Computed values

DFT (r2SCAN) predicts that BaNiRh2 (R-3m) has an interband ε2 at 0.5 eV of 57, an interband ε2 at 0.75 eV of 58, an interband ε2 at 1 eV of 47, an interband ε2 at 1.25 eV of 35, an interband ε2 at 1.5 eV of 25 and an interband ε2 at 2 eV of 13.
DFT (r2SCAN) predicts that the 193Ir Mössbauer spectrum of Ir2Cu2Zn5 (P-1) has an isomer shift (IS) at the Ir site relative to Ir metal of -0.54 mm/s.
DFT (r2SCAN) predicts that monoclinic MgYCa2Se4 (P2/m) has a Mg–Se nearest-neighbor distance of 2.80 Å, an Y–Se nearest-neighbor distance of 2.87 Å and a Ca–Se nearest-neighbor distance of 2.90 Å.
DFT (r2SCAN) predicts that tetragonal AuCoLa2N (P4/mmm) has a largest sphere-integrated spin magnetic moment of 1.50 Bohr magnetons.